formula & space group & system & functional & remark & result \\
\hline
HfSSe₅Sn₂ & - & free-standing 2D crystal, +1% uniaxial strain along the shortest lattice vector, other dimensions fixed & HSE06@PBE & doubtful & ionization energy 6.52 eV \\
Li3AgCl3Br & I4mm & -2% uniaxial strain along [110] & DFT (PBE) & - & a 5.116 angstrom; cell parameter along the c axis 12.44 angstrom; ρ 3.213 g cm⁻³; nearest-neighbor distance averaged over all atoms 2.508 angstrom; smallest first-neighbour distance of chlorine 2.400 angstrom; strain averaged over the two transverse directions 0.795 % \\